formula, case, method, remark, result
anatase TiO2 with 1 Zn for Ti and 1 O vacancy in 8 formula units, "lowest arrangement found, stress-free, space group Cm, the ideal anatase cell's axes a ≤ b, single domain at 0 K and fixed strain", r²SCAN+rVV10 with PBEsol's Born charges and ε∞, "this method missed its lab check; the field probably drives it into or near another form; the cell is polar, so this may be a frozen ferroelectric's response", "dielectric constant along b between fields of ±1 MV/cm 70.6; electric-field-induced polarisation at 1 MV/cm along the stiffer of +b and −b 3.66 μC/cm2; energy-storage density W at E = 1 MV/cm (E ∥ b, stiffer polarity) 1.70 J/cm³; P_ind along b at 1 MV/cm (softer field polarity) 8.66 μC/cm2; b-axis energy storage density (ESD) at 1 MV/cm in the softer sense 4.77 J/cm³"
rutile TiO2 with 1 Al for Ti and 1 interstitial H in 8 formula units, "lowest arrangement found, stress-free, space group P1, the ideal rutile cell's axes a ≤ b, single domain at 0 K and fixed strain", r²SCAN+rVV10 with PBEsol's Born charges and ε∞, this method missed its lab check; undoped rutile TiO2 comes out much too soft, "effective k value along c over ±1 MV/cm 118; induced polarization at 1 MV/cm in the stiffer direction along the c axis 10.21 μC/cm2; stored energy density U for a 1 MV/cm field in the less polarizable sense of the c axis 4.89 J/cm³; P_ind (1 MV/cm, c axis, softer polarity) 10.56 μC/cm2; capacitive energy density at a c-axis field of 1 MV/cm (dielectrically softer polarity) 5.13 J/cm³"
Ruddlesden-Popper Sr3Ti2O7 in which La occupies 1 of the Sr sites and Al occupies 1 of the Ti sites in each 2-formula-unit cell, "lowest arrangement found, stress-free, space group Amm2, the ideal Ruddlesden-Popper cell's axes a ≤ b, single domain at 0 K and fixed strain", r²SCAN+rVV10 with PBEsol's Born charges and ε∞, this method missed its lab check; functionals disagree on whether it's polar, dielectric constant along b between fields of ±1 MV/cm 56.0; change in polarization along b on applying 1 MV/cm 4.87 μC/cm2; energy stored per unit volume in a 1 MV/cm field parallel to b 2.40 J/cm³
rocksalt CaO, "stress-free, space group Fm-3m, pseudocubic axes a ≤ b ≤ c, single domain at 0 K and fixed strain", DFT-LDA, not checked against measurements, effective k value along c over ±1 MV/cm 14.9; field-induced polarization at 1 MV/cm along the c axis 1.23 μC/cm2; volumetric capacitive energy density at 1 MV cm⁻¹ along c 0.62 J/cm³